Relaxed structures from a DFT study of tricarbonyl(1,3-cyclohexadiene)ruthenium adsorbed on bare Cu2O(111)

They can include metastable forms and reference structures, such as a clean host or a free molecule. Learned potentials proposed many of the starting structures, and made any amorphous part.

A slab (C9Cu64H8O35Ru), relaxed in r2SCAN+rVV10 with the first 48 atoms held:
117
Lattice="11.9648 0 0 -5.9824 10.3618 0 0 0 30" pbc="T T F"
O 3.5 1.739 5
O 9.482 1.739 5
O 0.509 6.92 5
O 6.491 6.92 5
Cu -1.04 2.603 5.627
Cu 4.942 2.603 5.627
Cu -4.031 7.784 5.627
Cu 1.951 7.784 5.627
Cu 3.378 0.077 5.687
Cu 9.361 0.077 5.687
Cu 2.124 2.662 5.716
Cu 8.107 2.662 5.716
Cu 0.387 5.258 5.687
Cu 6.369 5.258 5.687
Cu -0.867 7.843 5.716
Cu 5.116 7.843 5.716
O 0.505 3.472 6.111
O 6.487 3.472 6.111
O -2.486 8.653 6.111
O 3.496 8.653 6.111
Cu -2.011 4.684 6.224
Cu 3.971 4.684 6.224
Cu -5.002 9.865 6.224
Cu 0.98 9.865 6.224
O -0.15 0.395 7.472
O 5.833 0.395 7.472
O -3.141 5.576 7.472
O 2.841 5.576 7.472
Cu 0.05 3.676 7.914
Cu 6.032 3.676 7.914
Cu -2.941 8.857 7.914
Cu 3.041 8.857 7.914
Cu 1.334 1.229 8.211
Cu 4.325 1.218 8.158
Cu 7.316 1.229 8.211
Cu 10.307 1.218 8.158
Cu -1.658 6.41 8.211
Cu 1.334 6.399 8.158
Cu 4.325 6.41 8.211
Cu 7.316 6.399 8.158
Cu 2.772 3.872 8.253
Cu 8.754 3.872 8.253
Cu -0.219 9.053 8.253
Cu 5.763 9.053 8.253
O 2.842 2.11 8.836
O 8.824 2.11 8.836
O -0.149 7.291 8.836
O 5.833 7.291 8.836
O 5.792 4.028 9.726
O 2.656 8.849 9.736
O -0.184 3.846 9.762
O -3.179 8.974 9.764
Cu -4.732 9.85 10.299
Cu 1.24 9.918 10.293
Cu -0.266 2.089 10.36
Cu 5.81 2.294 10.399
Cu 7.329 4.804 10.448
Cu 4.155 9.728 10.395
Cu -1.706 9.942 10.352
Cu -1.685 4.689 10.465
Cu 4.26 4.781 10.478
Cu 2.713 7.164 10.524
Cu -3.128 7.275 10.544
Cu 8.809 1.841 10.64
Cu 1.302 4.652 10.572
Cu 5.944 7.462 10.65
Cu 2.855 2.224 10.653
Cu -0.254 7.08 10.659
O 11.637 0.314 10.905
O 5.754 0.534 10.946
O -3.131 5.549 11.253
O 2.775 5.5 11.357
Cu 0.632 0.595 12.505
O 8.737 1.606 12.459
O 2.955 2.371 12.481
O -0.392 6.874 12.498
O 6.049 7.669 12.482
Cu 0.066 9.874 12.514
Cu 7.348 2.833 12.603
Cu 4.584 3.21 12.622
Cu 6.047 5.837 12.677
Cu 4.273 8.109 12.724
Cu -4.39 8.646 12.834
Cu 2.584 10.172 12.836
Cu 3.025 0.601 12.927
Cu 10.255 2.565 12.92
Cu 1.25 2.905 12.925
Cu -0.431 5.09 12.937
Cu 1.157 7.763 12.938
Cu -1.642 8.171 12.883
Cu 8.869 4.812 13.046
Cu 3.528 5.542 13.123
O 6.089 4.071 13.197
O 2.687 8.498 13.516
O -0.306 3.438 13.645
O -2.864 9.302 13.558
C 8.26 5.843 14.597
H 4.11 2.981 14.771
H 2.113 5.177 14.996
O -3.182 6.82 14.973
Ru 7.205 4.203 15.074
C 3.167 4.905 15.06
H 3.808 6.949 15.069
C 4.118 5.908 15.158
C 7.129 2.286 15.256
O 7.138 1.153 15.455
C 3.527 3.518 15.532
H 2.627 2.923 15.698
C 5.402 5.684 15.832
H 6.003 6.564 16.024
C 8.319 4.225 16.539
C 5.526 4.565 16.66
C 4.385 3.596 16.794
H 4.739 2.599 17.062
O 9.014 4.23 17.454
H 3.779 3.946 17.644
H 6.133 4.671 17.552

A slab (C9Cu64H8O35Ru), relaxed in r2SCAN+rVV10 with the first 48 atoms held:
117
Lattice="11.9648 0 0 -5.9824 10.3618 0 0 0 30" pbc="T T F"
O 3.5 1.739 5
O 9.482 1.739 5
O 0.509 6.92 5
O 6.491 6.92 5
Cu -1.04 2.603 5.627
Cu 4.942 2.603 5.627
Cu -4.031 7.784 5.627
Cu 1.951 7.784 5.627
Cu 3.378 0.077 5.687
Cu 9.361 0.077 5.687
Cu 2.124 2.662 5.716
Cu 8.107 2.662 5.716
Cu 0.387 5.258 5.687
Cu 6.369 5.258 5.687
Cu -0.867 7.843 5.716
Cu 5.116 7.843 5.716
O 0.505 3.472 6.111
O 6.487 3.472 6.111
O -2.486 8.653 6.111
O 3.496 8.653 6.111
Cu -2.011 4.684 6.224
Cu 3.971 4.684 6.224
Cu -5.002 9.865 6.224
Cu 0.98 9.865 6.224
O -0.15 0.395 7.472
O 5.833 0.395 7.472
O -3.141 5.576 7.472
O 2.841 5.576 7.472
Cu 0.05 3.676 7.914
Cu 6.032 3.676 7.914
Cu -2.941 8.857 7.914
Cu 3.041 8.857 7.914
Cu 1.334 1.229 8.211
Cu 4.325 1.218 8.158
Cu 7.316 1.229 8.211
Cu 10.307 1.218 8.158
Cu -1.658 6.41 8.211
Cu 1.334 6.399 8.158
Cu 4.325 6.41 8.211
Cu 7.316 6.399 8.158
Cu 2.772 3.872 8.253
Cu 8.754 3.872 8.253
Cu -0.219 9.053 8.253
Cu 5.763 9.053 8.253
O 2.842 2.11 8.836
O 8.824 2.11 8.836
O -0.149 7.291 8.836
O 5.833 7.291 8.836
O 5.644 4.003 9.711
O -3.285 9.012 9.746
O -0.116 3.703 9.762
O 2.738 8.962 9.759
Cu 7.269 4.725 10.27
Cu -1.747 9.931 10.275
Cu 5.68 2.28 10.398
Cu -1.615 4.58 10.412
Cu -3.182 7.263 10.351
Cu 1.277 9.938 10.364
Cu -0.183 1.98 10.468
Cu 1.326 4.647 10.486
Cu 4.166 4.809 10.502
Cu -4.775 9.825 10.528
Cu 4.222 9.842 10.458
Cu 2.853 1.881 10.648
Cu 8.531 2.198 10.635
Cu 2.717 7.282 10.585
Cu -0.119 7.168 10.652
Cu 5.646 7.423 10.662
O 5.745 0.508 10.902
O -3.118 5.506 10.936
O 11.671 0.301 11.256
O 2.7 5.577 11.355
O 2.927 1.653 12.479
O 8.308 2.368 12.451
Cu 7.822 5.727 12.51
O -0.094 6.99 12.479
O 5.469 7.627 12.498
Cu -0.487 9.879 12.486
Cu 10.062 2.961 12.62
Cu -0.192 5.162 12.625
Cu 1.346 2.579 12.674
Cu 4.198 2.968 12.727
Cu 6.832 3.403 12.83
Cu -2.964 10.204 12.825
Cu 8.386 0.575 12.911
Cu 5.454 5.841 12.936
Cu -1.665 7.808 12.92
Cu 7.217 8.063 12.883
Cu 1.219 8.204 12.922
Cu 3.948 8.562 12.933
Cu 11.025 0.653 13.051
Cu 2.36 4.903 13.121
O -0.2 3.432 13.208
O 5.33 4.148 13.513
O -3.152 8.554 13.547
O 2.459 9.287 13.641
C 0.27 0.67 14.592
H -0.144 5.696 14.764
H 2.759 6.313 14.987
O -5.116 10.096 14.963
Ru -0.629 2.396 15.085
H 3.434 3.957 15.073
C 1.993 5.54 15.055
C 2.379 4.213 15.16
C 9.695 3.394 15.273
O 8.701 3.935 15.478
C 0.613 5.932 15.524
H 0.554 7.01 15.685
C 1.538 3.22 15.84
H 2.002 2.264 16.047
C 10.821 1.411 16.553
C 0.506 3.683 16.664
C 0.245 5.158 16.789
H -0.796 5.355 17.053
O 10.496 0.8 17.47
H 0.295 3.114 17.562
H 0.849 5.509 17.639

A slab (C9Cu64H8O35Ru), relaxed in r2SCAN+rVV10 with the first 48 atoms held:
117
Lattice="11.9648 0 0 -5.9824 10.3618 0 0 0 30" pbc="T T F"
O 3.5 1.739 5
O 9.482 1.739 5
O 0.509 6.92 5
O 6.491 6.92 5
Cu -1.04 2.603 5.627
Cu 4.942 2.603 5.627
Cu -4.031 7.784 5.627
Cu 1.951 7.784 5.627
Cu 3.378 0.077 5.687
Cu 9.361 0.077 5.687
Cu 2.124 2.662 5.716
Cu 8.107 2.662 5.716
Cu 0.387 5.258 5.687
Cu 6.369 5.258 5.687
Cu -0.867 7.843 5.716
Cu 5.116 7.843 5.716
O 0.505 3.472 6.111
O 6.487 3.472 6.111
O -2.486 8.653 6.111
O 3.496 8.653 6.111
Cu -2.011 4.684 6.224
Cu 3.971 4.684 6.224
Cu -5.002 9.865 6.224
Cu 0.98 9.865 6.224
O -0.15 0.395 7.472
O 5.833 0.395 7.472
O -3.141 5.576 7.472
O 2.841 5.576 7.472
Cu 0.05 3.676 7.914
Cu 6.032 3.676 7.914
Cu -2.941 8.857 7.914
Cu 3.041 8.857 7.914
Cu 1.334 1.229 8.211
Cu 4.325 1.218 8.158
Cu 7.316 1.229 8.211
Cu 10.307 1.218 8.158
Cu -1.658 6.41 8.211
Cu 1.334 6.399 8.158
Cu 4.325 6.41 8.211
Cu 7.316 6.399 8.158
Cu 2.772 3.872 8.253
Cu 8.754 3.872 8.253
Cu -0.219 9.053 8.253
Cu 5.763 9.053 8.253
O 2.842 2.11 8.836
O 8.824 2.11 8.836
O -0.149 7.291 8.836
O 5.833 7.291 8.836
O 5.591 3.988 9.709
O -0.182 3.804 9.752
O 2.69 8.925 9.751
O -3.163 8.993 9.757
Cu 4.248 9.807 10.276
Cu -1.692 9.98 10.318
Cu -0.161 2.053 10.367
Cu 5.674 2.284 10.427
Cu -1.716 4.644 10.376
Cu 7.159 4.729 10.35
Cu -3.204 7.26 10.402
Cu 1.251 9.919 10.374
Cu 4.136 4.808 10.535
Cu -4.666 9.814 10.453
Cu 8.553 2.059 10.646
Cu 1.277 4.66 10.553
Cu 2.657 7.256 10.59
Cu 5.686 7.452 10.649
Cu 2.811 1.986 10.662
Cu -0.223 7.097 10.655
O 11.745 0.311 10.987
O 5.781 0.538 10.992
O 8.714 5.501 10.973
O 2.678 5.572 11.401
Cu 10.662 0.434 12.531
O 2.83 1.873 12.501
O 8.278 2.07 12.474
O -0.305 6.877 12.484
O 5.538 7.676 12.469
Cu -0.533 9.898 12.559
Cu 1.178 2.67 12.732
Cu -0.413 5.047 12.727
Cu 9.957 2.737 12.834
Cu 4.189 3.078 12.785
Cu 6.9 3.197 12.847
Cu 8.752 5.421 12.847
Cu 5.477 5.886 12.81
Cu 2.946 0.074 12.9
Cu 1.063 8.058 12.878
Cu -4.694 8.172 12.874
Cu 3.925 8.455 12.893
Cu 8.299 0.311 13.006
Cu -1.766 7.874 12.973
Cu 2.32 5.07 13.202
O -0.399 3.332 13.327
O 5.502 4.183 13.428
O -3.164 8.787 13.613
O 2.382 9.005 13.659
Ru 7.106 5.136 14.787
C -2.946 5.338 14.757
H 1.244 6.597 14.847
H 0.866 4.174 15.021
C 1.872 4.567 15.143
C 2.075 5.937 15.101
H 3.781 3.552 15.221
O -1.939 5.436 15.361
H 3.483 7.567 15.537
C 3.227 6.537 15.758
C 6.946 6.661 15.797
C 2.908 3.725 15.863
H 2.494 2.746 16.109
C 6.748 4.147 16.325
O 6.834 7.623 16.418
C 3.817 5.86 16.758
C 3.387 4.468 17.109
O 6.651 3.523 17.289
H 4.565 6.346 17.373
H 4.2 3.918 17.583
H 2.585 4.53 17.86
